[hybrid DFT (HSE06)] ZrNbRh6 in P6_3/mmc, no. 194: D(E) averaged from about 0.4 eV below to about 0.4 eV above EF = 0.574 states/eV per atom
[hybrid DFT (HSE06)] Sr5SnSe6(010) slab in C2/m, no. 12, d_slab = 19.6 Å: ionization energy = 3.9 eV
[r²SCAN+D3(BJ)] SrCuO4(001) slab in P-1, no. 2, d_slab = 12.2 Å: theoretical band-gap energy = 0.0 eV
[hybrid DFT (HSE06)] MgLa14Bi in P4/mmm, neutral La vacancy (site 2 of 5), 32-atom cell: D(E) averaged from about 0.4 eV below to about 0.4 eV above EF = 1.132 states/eV per atom